Calculated properties

We ran r2SCAN+rVV10 on the Li_i defect in CaBiO5P [P-1] and found that its binding energy of a single interstitial Li atom is -0.12 eV, its single-Li insertion potential is -0.12 V, its excess volume of the cell with one added Li atom over the pristine cell is 20.6 Å³ and its net cell magnetic moment change ΔM for one added Li atom is 1 μB.